Calculated properties

When an added Cu atom (bonded to 4 O at 1.91 to 2.02 Å; 2.1 Å into the amorphous InGaZnO4 from the interface) at Cu on Ga's site with added H (charge 0; spin moment 1 μB; 1.5 Å into the amorphous InGaZnO4 from the interface) in a stack of bilayer of a-Al2O3 on top of a-InGaZnO4 is calculated with HSE06 (remark: one small model of the interface; includes a wider rearrangement of the stack), the q_Cu (IAO, ground state) is 1.30 e.